{"formula": "bare W(110)", "case": "HfCl4 adsorbed on a full inhibitor layer of hexafluoroacetylacetone (enol) (bound by Hhfac → C5HO2F6* + ½ H2; 2.0 per nm²), 1.48 nm² cell", "xc": "r2SCAN+rVV10", "remark": "not checked against measurements", "ΔE_ads for the molecularly adsorbed state (negative = stable) [eV]": -0.75}
{"formula": "amorphous SiO2 with a methylated surface, used as a model of SiOCH, having 2.8 Si-CH3 and 1.4 OH per square nanometer", "case": "bis(cyclopentadienyl)ruthenium adsorbed on a full inhibitor layer of butylphosphonic acid (bound by BuPO3H2 + OH* → PC4H10O3* + H2O; 0.7 per nm²), slab cell with a surface area of 1.45 nm²", "xc": "ωB97M-V//r2SCAN+rVV10", "remark": "not checked against measurements; one patch of a glass that a learned potential made; the slab may have a lower form", "ΔE_ads for the molecularly adsorbed state (negative = stable) [eV]": -0.82}